When an O vacancy holding one H (charge 0; as H on metal; the missing O was bonded to 2 Ga and 2 Zn; nearest metals Zn at 1.7 Å, Zn at 2.0 Å, Ga at 2.2 Å, Ga at 2.4 Å and Zn at 3.4 Å) in a-InGaZnO4 is calculated with HSE06 (remark: not checked against measurements; a learned potential made the glass), the relative energy referenced to the average of the two adjacent charge states (if positive, not stable at any Fermi level) is 1.56 eV.
We ran HSE06 on an O vacancy holding one H (charge 0; as H on metal; the missing O was bonded to 3 Ga; nearest metals Ga at 1.9 Å, Ga at 2.1 Å, Ga at 2.3 Å, Ga at 3.1 Å and Ga at 3.1 Å) in amorphous Ga2O3 (remark: not checked against measurements; a learned potential made the glass) and found that its relative energy referenced to the average of the two adjacent charge states (if positive, not stable at any Fermi level) is 0.62 eV.
When an O vacancy (charge +1; the missing O was bonded to 2 Ga and 1 Zn; nearest metals Ga at 1.9 Å, Zn at 2.2 Å, Ga at 2.7 Å, Ga at 3.1 Å and Ga at 3.3 Å) in amorphous GaZnO_x (Ga/Zn = 2/1) is calculated with HSE06 (remark: not checked against measurements; a learned potential made the glass), the relative energy referenced to the average of the two adjacent charge states (if positive, not stable at any Fermi level) is 0.76 eV.